DFT results

According to hybrid DFT (HSE06), the potassium indium sulfide KIn5S8 (C2/m) has a calculated band gap of 2.39 eV. According to DD-RSH-CAM with spin-orbit coupling, YAlO3 (yttrium monoaluminate) (Pnma) has a calculated band gap of 8.83 eV.